[r²SCAN] LuHfF7 (P21/c): magnetic moment per atom = 0.00 μ_B/atom
[r²SCAN+rVV10] MgIn10Se10S6 (R-3m): magnetic moment per atom = 0.00 μ_B/atom
[r²SCAN+rVV10] CaZnF4 (I41/a): magnetic moment per atom = 0.00 μ_B/atom
[HSEsol] Hf11MoN16 (P2): magnetic moment per atom = 0.00 μ_B/atom
[r²SCAN] Al3NbO4(PO4)2 (P3_1): magnetic moment per atom = 0.00 μ_B/atom
[r²SCAN] CsMg4Sb2O6F7 (P312): magnetic moment per atom = 0.00 μ_B/atom
[r²SCAN] Ba2BiAlO6 (P2_1/m): magnetic moment per atom = 0.00 μ_B/atom
[r²SCAN+rVV10] BaGe(BO3)2 (R-3): magnetic moment per atom = 0.00 μ_B/atom